Compound	Space group	System	Functional	Result
Cd4S2SeTe	Cm, No. 8	(001) biaxial strain, ε = -2%	DFT-r2SCAN	cell length a 15.64 angstrom; cell length b 4.249 angstrom; c 7.556 angstrom; density 5.323 g/cm3; mean NN distance 2.592 angstrom; minimum first-shell distance around Se 2.635 angstrom
AuPd2	P-3m1, No. 164	in the unit cell of AuAg2	DFT-PBEsol	mean NN distance 2.833 angstrom; mean Pd-site bond distance (CN = 12) 2.865 angstrom